According to r2SCAN meta-GGA, Y3Mg3RhCuAu (No. 174) has a ħω of the lowest plasmon of 11.97 eV. At the r2SCAN meta-GGA level, Co3Ga2Ge (No. 65) shows a ħω of the lowest plasmon of 20.02 eV and a hyperbolic bandwidth of 0.00 eV. According to r2SCAN meta-GGA, Sr2Au4Zn2Ga (No. 139) has a ħω of the lowest plasmon of 4.11 eV and an extent of the optically clear region above the plasmon energy of 0.00 eV. At the r2SCAN meta-GGA level, Mg3Pd3Zn2 (No. 71) shows a ħω of the lowest plasmon of 13.98 eV. According to r2SCAN meta-GGA, V4AlSiC2 (No. 187) has a ħω of the lowest plasmon of 18.93 eV and a hyperbolic bandwidth of 0.00 eV. According to r2SCAN meta-GGA, ScFeC2 (No. 129) has a ħω of the lowest plasmon of 14.49 eV and a hyperbolic bandwidth of 0.12 eV. According to r2SCAN meta-GGA, MgAuAl2 (No. 63) has a ħω of the lowest plasmon of 13.98 eV and a hyperbolic bandwidth of 0.00 eV. At the r2SCAN meta-GGA level, NiRh3Zn4 (No. 123) shows a ħω of the lowest plasmon of 18.50 eV.